Calculated properties

Q: What does r²SCAN ΔSCF on r²SCAN+rVV10 geometries give for a surface Ti atom (bonded to 5 N, and to Si of the adsorbate; 0.1 Å below the adsorbate-free surface's top heavy atom) beside intact adsorbed Si2Cl6 on clean TiN(100) surface (at a coverage of 0.86/nm²) (remark: its lab check passed, but had no case like this; partly dissociated, with a bond stretched by over 18%; its calibration, in a metal, may not carry over)?
A: The BE(Ti 2p3/2) relative to the Fermi edge with single-line experimental calibration is 454.65 eV.

Task: estimate the PBEsol ΔSCF on r²SCAN geometries result for a Ti atom (bonded to 1 H at 1.71 Å and 6 N at 2.11 to 2.17 Å; bonded to the added H; 2.1 Å into the electrode from the electrode's outer plane) at interstitial H (3.1 Å into the electrode from the electrode's outer plane) in a stack of monoclinic HfO2(010) between TiN(001) electrodes (remark: atoms' shifts narrowly missed their lab check; one small model of the interface; the stack has a lower, rebuilt form).
Answer: Ti 2p3/2 XPS peak position in binding energy (EF = 0, calibrated to one measured peak) 455.31 eV, EB(Ti 2p) − mean EB(Ti 2p, defect-free electrode interior) -0.22 eV, initial-state Ti 2p CLS vs. the mean electrode-interior line without the defect -0.26 eV and final-state (FS) part of the titanium 2p photoemission shift from the average line inside the electrode before the defect is introduced 0.04 eV

Q: What does PBEsol ΔSCF on r²SCAN+rVV10 geometries give for a surface Ti atom (bonded to 6 Si, and to O of the adsorbate; level with the adsorbate-free surface's top heavy atom) beside adsorbed atomic O on bare C54-TiSi2(001) (coverage 0.64 per nm²) (remark: its lab check passed, but had no case like this; the thin slab distorts; the surface is metastable, as it has a lower form; its calibration, in a metal, may not carry over)?
A: The BE(Ti 2p3/2) relative to the Fermi edge with single-line experimental calibration is 454.08 eV.

Task: estimate the PBEsol ΔSCF on r²SCAN+rVV10 geometries result for a Ti atom (bonded to 4 Cl, and to O of the surface) of intact adsorbed TiCl4 on clean monoclinic HfO2(-111) slab (at a coverage of 0.76/nm²) (remark: its lab check passed, but had no case like this; its calibration, in a metal, may not carry over; less sure, as electrons probably drifted into a level that the hole pulls down; less sure for a transition metal in a compound).
Answer: Ti 2p3/2 core-level binding energy (CLBE, from the surface's pre-adsorption vacuum level, aligned to one measured peak) 462.98 eV

Task: estimate the HSE06 ΔSCF on r²SCAN+rVV10 geometries result for a surface Ti atom (bonded to 6 O; 1.5 Å below the adsorbate-free surface's top heavy atom) beside the adsorbed product of the step O-H* + MoO2Cl2 → O-MoO2Cl* + HCl on hydroxylated (001) surface of anatase TiO2 with 4.7 terminal OH groups per nm² (at a coverage of 0.78/nm²) (remark: its lab check passed, but had no case like this; the real surface's full reconstruction is left out; its calibration, in a metal, may not carry over; the product may have lower forms; less sure for a transition metal in a compound).
Answer: Ti 2p3/2 core-level binding energy (CLBE, from the surface's pre-adsorption vacuum level, aligned to one measured peak) 463.72 eV